DFT results

Pb3Mg2S5 [I4/mmm] | DFT-r2SCAN | mean atomic volume 23.6 A^3/atom
RuPd5 [C2/m], +0.8% uniaxial strain along [100] | SOGGA | mean atomic volume 14.2 A^3/atom
In3GaPAs3 [P3m1], under biaxial strain of +0.75% in the (0001) plane | rMS-RPBEl | mean atomic volume 27.3 A^3/atom
Cd3ZnS2Te2 [R3m], +0.5% biaxial strain in the (0001) plane | DFT-PBEsol | mean atomic volume 27.8 A^3/atom
Cu2Co2TeO6 [C2/m] | DFT-PBEsol | mean atomic volume 11.1 A^3/atom
YRu2P2 [P4/nmm] | DFT-PBEsol | mean atomic volume 15.5 A^3/atom
GeSi5 [P-3m1], -2% uniaxial strain along [0001] | DFT-PBEsol | mean atomic volume 20.3 A^3/atom
Ba2AlBi5 [I4mm] | DFT-r2SCAN | mean atomic volume 34.3 A^3/atom
ScPd2Co [P4/mmm] | DFT-PBEsol | mean atomic volume 14.4 A^3/atom
Ta3W2Mo [Cmmm], under biaxial strain of -1% in the (100) plane | PET-MAD-S 1.6 (machine-learned potential) | mean atomic volume 16.7 A^3/atom
AlNbF8 [Amm2] | r2SCAN+D3(BJ) (remark: doubtful: two programs disagree under rev-vdW-DF2) | mean atomic volume 12.9 A^3/atom
Sc3Cd2In [P4/mmm] | BEEF-vdW | mean atomic volume 22.6 A^3/atom